Calculated properties

An In atom (bonded to 5 O at 2.09 to 2.24 Å) in a-InGaZnO4 (melt-quench model no. 2, without defects) was studied in r2SCAN with semicore states (remark: such values missed their lab check, which had only other elements; a learned potential made the glass), where its ¹¹⁵In NQCC (C_Q) equals -214 MHz.
Within r2SCAN with semicore states, an In atom (bonded to 6 O at 2.11 to 2.51 Å) in amorphous In-Ga oxide (In:Ga = 3:1) (defect-free, quenched sample 1) (remark: such values missed their lab check, which had only other elements; a learned potential made the glass) is found to have a ¹¹⁵In NQCC (C_Q) of 271 MHz.
Within HSE06 on r2SCAN geometries, an In atom (bonded to 6 O at 2.11 to 2.35 Å) (the 2nd highest in coupling of 3 such) in In-Ga-Zn oxide (amorphous, 5:1:3 metal atomic ratio) (melt-quench model no. 1, without defects) (remark: such values missed their lab check, which had only other elements; a learned potential made the glass) is found to have a ¹¹⁵In NQCC (C_Q) of 136 MHz.
Within HSE06 on r2SCAN geometries, an In atom (bonded to 5 O; 3.72 Å from the defect) at an O vacancy (charge +2; the missing O was bonded to 1 In and 2 Zn; nearest metals In at 2.4 Å, Zn at 2.4 Å, Zn at 2.7 Å, In at 3.6 Å and In at 3.7 Å) in amorphous In-Zn-O with In:Zn = 5:1 (remark: such values missed their lab check, which had only other elements; a learned potential made the glass) is found to have a ¹¹⁵In NQCC (C_Q) of 241 MHz.
An In atom (bonded to 5 O at 2.08 to 2.24 Å) in amorphous In-Ga-Zn oxide (In:Ga:Zn = 2:1:1) (defect-free, quenched sample 4) was studied in r2SCAN (remark: such values missed their lab check, which had only other elements; a learned potential made the glass), where its ¹¹⁵In NQCC (C_Q) equals 356 MHz and its EFG asymmetry parameter η equals 0.68.
Within LAK on r2SCAN geometries, an In atom (bonded to 5 O; to 6 O without the defect; 2.27 Å from the defect) at an O vacancy (charge +2; the missing O was bonded to 2 In, 1 Ga and 1 Zn; nearest metals Zn at 2.0 Å, In at 2.3 Å, In at 2.4 Å, Ga at 2.5 Å and Ga at 2.7 Å) in In-Ga-Zn oxide (amorphous, 4:2:3 metal atomic ratio) (remark: such values missed their lab check, which had only other elements; a learned potential made the glass) is found to have a ¹¹⁵In NQCC (C_Q) of 359 MHz.
An In atom (bonded to 6 O; to 5 O without the defect; 2.63 Å from the defect) at an O vacancy holding two H (charge +2; as one H on metal and a hydroxyl; the missing O was bonded to 2 Ga and 1 Zn; nearest metals Ga at 1.8 Å, Zn at 1.9 Å, Ga at 2.0 Å, Ga at 3.2 Å and Ga at 3.4 Å) in In-Ga-Zn oxide (amorphous, 1:1:4 metal atomic ratio) was studied in r2SCAN (remark: such values missed their lab check, which had only other elements; a learned potential made the glass; the sign means little, as η is near 1), where its ¹¹⁵In NQCC (C_Q) equals -160 MHz and its EFG asymmetry parameter η equals 0.97.
Within LAK on r2SCAN geometries, an In atom (bonded to 5 O; to 6 O without the defect; 3.71 Å from the defect) at an O vacancy holding one H (charge +1; as H on metal; the missing O was bonded to 1 In and 2 Zn; nearest metals Zn at 2.0 Å, Zn at 2.2 Å, In at 2.5 Å, Zn at 3.0 Å and In at 3.1 Å) in amorphous In-Ga-Zn oxide (In:Ga:Zn = 2:1:3) (remark: such values missed their lab check, which had only other elements; a learned potential made the glass) is found to have a ¹¹⁵In NQCC (C_Q) of -181 MHz.